r²SCAN predicts that Sr2As (No. 166) has a V/N of 45.1 Å3/atom.
HSE06+D3 gives NaAgCl2 (No. 123) a formation energy of -1.35 eV atom⁻¹.
G0W0 with spin-orbit coupling predicts that RbAuTe (Cmcm) has a computed band gap Eg of 3.06 eV.
anisotropic Eliashberg theory in PBEsol gives rock-salt GaTe (Fm-3m) a Tc (aniso. Eliashberg) of 1.9 K.
r²SCAN predicts that manganese phosphide (No. 194) has an energy relative to competing phases of -53 meV per atom and a N(EF) of 0.52 per eV per atom.
r2SCAN+D4, averaged at 300 K gives AgNO3·H2O (C2) an average effective mass of holes of 2.56 mₑ.
r2SCAN+rVV10 gives SrCd2As2 (No. 164) a net spin moment of 0.00 Bohr magnetons per atom.
r²SCAN gives KLuZnSe3 (No. 63) an electron band mass of 0.44 mₑ.
r²SCAN gives La2YPd2 (No. 127) a formation energy of -0.68 eV atom⁻¹.
r2SCAN, of the electrons alone, at long wavelengths gives lithium pyrosilicate (No. 113) a refr. index of 1.601 and a linear birefringence of 0.007.
r²SCAN gives barium hexafluoroplumbate (No. 2) a formation energy of -2.94 eV atom⁻¹.
r2SCAN+rVV10, for the best-conducting or the mean polarisation predicts that Ba2PdP3 (No. 14) has a lowest plasmon energy ħω_p (highest-conductivity or averaged polarization) of 0.95 eV.
r2SCAN with spin-orbit coupling predicts that KGa3 (No. 119) has an E_inv (r2SCAN, negative for inverted bands) of 1.09 eV.
r2SCAN+rVV10 gives CsRbPtP2 (No. 63) a V/N of 29.2 Å3/atom.
crystal optics for second-harmonic generation (r2SCAN+rVV10's bands, shifted to HSE06's gap) gives SrGeCl4 (Pmn21) (wavelength: 1550) a spatial walk-off in the optimum phase-matching direction for SHG of 1550 nm light of 3.5 deg, a double refraction for 1550 nm light of 0.159 and a shortest phase-matching SHG output wavelength of 328 nm.
r²SCAN gives Mn3Pt (No. 139) a density ρ of 10.23 g/cm³, a cohesive energy (E_coh) of 4.32 eV atom⁻¹ and a N(EF) of 0.385 per eV per atom.
PBEsol predicts that KNaNb2O6 (R3) has a formation energy of -2.57 eV atom⁻¹.
r²SCAN predicts that Cs2RbK(O2)2 (P-6m2) has a net spin moment of 0.00 Bohr magnetons per atom.
r²SCAN gives thallium tellurite (No. 143) a net spin moment of 0.00 Bohr magnetons per atom.
r²SCAN predicts that YPt2 (No. 63) has a formation energy of -1.23 eV atom⁻¹.
r2SCAN+rVV10 predicts that ordered LiSn0.5Ge0.5S2 (No. 42) has a formation energy of -0.87 eV atom⁻¹.
HSE06 gives Cs2Cd2BiSb (No. 25) a computed Eg^dir of 0.17 eV.
HSE06 predicts that Mg2HgF6 (No. 162) has a computed band gap Eg of 5.01 eV.
r2SCAN, for the best-conducting or the mean polarisation gives Y4PtTe3 (Pm-3m) a lowest plasmon energy ħω_p (highest-conductivity or averaged polarization) of 15.57 eV.